First-principles data

formula; symmetry; theory; net magnetic moment [μB/atom]
MnCeGe; P4/nmm; r2SCAN; 0.0